First-principles data

## bare monoclinic HfO2(-111), C atom (in C9H17N2Zr; bonded to H, 2 C and Zr; one of 5 alike) of the adsorbed product of the step ZrCp(NMe2)3 → Zr(C5H5)(NMe2)2* + NMe2*, coverage 0.76 per nm²
PBEsol ΔSCF on r2SCAN+rVV10 geometries results
remark: not checked against measurements; the product may have lower forms
core-level shift of C 1s relative to C bonded to H, 2 C and Zr in gaseous ZrCp(NMe2)3: 0.35 eV

## Si(100)-(2×1), with one H on each dimer atom, etch step (*Si)SiI3 + I2(g) → *SiI + SiI4(g) (I2 breaking the last Si-Si back bond; once the site has reacted with 2 HI), 1.18 nm² cell
r2SCAN+rVV10 results
remark: may include the relief of strain in an etched pit
ΔE_ZPE (separated reactants → separated products): 0.01 eV

## reaction Mo(N(CH3)2)4* → Mo(N(CH3)2)3* + N(CH3)2* on Si-terminated tetragonal MoSi2(112) precovered with 19.4 Mo per nm², lateral cell area: 1.65 nm²
RPBE//rev-vdW-DF2 results
forward barrier E_a,fwd, referenced to the adsorbed reactant: 0.24 eV
TS energy vs. gas-phase reactant: -1.79 eV

## gas-phase ion-pair formation e⁻ + SbH(iPr)2 → SbH(iPr)⁻ + iPr⁺ + e⁻
PBE0-D3(BJ)//ωB97X-D3(BJ) results
remark: not checked against measurements
thermodynamic threshold (T = 0 K): 8.33 eV

## germanium, In–P complex (In(Ge)–P(Ge)), at the measured lattice, charge 0, C3v symmetry, local vibrational mode: the 2nd highest of 2
HSE06 results
harmonic vibrational frequency (64-site supercell, single k-point): 346 cm-1

## the reaction Ru(PF3)2* → Ru(PF3)* + PF3* on Ru/Si-terminated CsCl-type RuSi(110) precovered with 14.4 Si per nm², 0.97 nm² cell
optB88-vdW//rev-vdW-DF2 results
remark: the same calculation in rev-vdW-DF2 missed its lab check on clean surfaces' barriers; an adsorbed state may be short-lived; the barrier may be too high, as the path starts above the reactants' lowest state; the surface itself rearranges
reverse activation barrier from the separately adsorbed products: 1.22 eV

## HCl-covered tetragonal SrTiO3(001), TiO2-terminated, at 9.9 HCl per nm², starting from the bare surface, removal of one surface atom as SrCl2(g), A = 1.21 nm² per surface cell
r2SCAN+rVV10 results
remark: not checked against measurements; a rebuilt layer, which a real surface needn't reach; an upper bound
removal energy of the most easily removed site found, with surface species providing any ligands: 3.88 eV

## Ru/o-Hf0.5Zr0.5O2/Ru stack in short circuit ((111)-oriented Pca2_1 film, (0001)-oriented metal), 6 cation planes thick, ordered alloy, hcp Ru strained to fit the film, abrupt single-domain model, polarization relative to cubic fluorite, W replacing the metal in the top electrode's first plane, P pointing away from the top interface
PBEsol on r2SCAN+rVV10 geometries results
remark: the same calculation in HSE06 missed its lab check
E_C − E_F at the interface that the polarisation points away from: 1.32 eV
n-type Schottky barrier with polarisation pointing towards the interface: 1.76 eV
hole Schottky barrier height with polarization pointing away from the interface: 2.68 eV
p-type SBH (polarization into the interface): 2.24 eV